According to r2SCAN+rVV10, AlCl3 on the unpassivated (111) face of bixbyite-phase Y2O3 (molecular adsorption, coverage 0.52 nm⁻²) (remark: at best metastable, as a reacted form is lower in r2SCAN+rVV10) has a shortest Cl-Y bond length between adsorbate and surface of 2.87 Å, a shortest Al-O bond length between adsorbate and surface of 1.73 Å and a largest change in d(Al–Cl) from the free to the adsorbed molecule of 0.151 Å.